Q: What does rev-vdW-DF2 give for the band of the symmetric C-H stretch of CH2 bonded to C and Mo (one mode per cell) at the reacting site after the step O-MoCl4* + BEt3 → O-MoEtCl3* + BEt2Cl (earlier: MoCl5 binds at O-H and loses Cl as HCl) on OH-terminated α-cristobalite SiO2(101) with 4.9 single Si-OH groups per nm² (in-plane cell area of 1.6 nm²) (remark: such values missed their lab check in r2SCAN+rVV10; the product may have lower forms)?
A: The harmonic wavenumber is 3000 cm-1.